{"formula": "Mg3ScNi4", "sg": "P4/mmm", "case": "(110) surface, 10.9 Å film", "xc": "r2SCAN", "surface energy [J/m2]": 1.4}
{"formula": "Rb2In2SeS3", "sg": "Pm, monoclinic", "xc": "r2SCAN", "mean electron effective mass [m_e]": 0.21}
{"formula": "YZrP2", "sg": "R-3m, rhombohedral", "case": "(10-10) face, t_film = 7.7 Å", "xc": "HSE06", "calculated band gap [eV]": 0.0}
{"formula": "Li3HTeO4", "sg": "P21/m", "case": "neutral Li-on-Te antisite, 36-atom cell", "xc": "LDA", "net spin moment of the cell [μB]": 2.999, "largest spin moment on one atom [μB]": 0.803}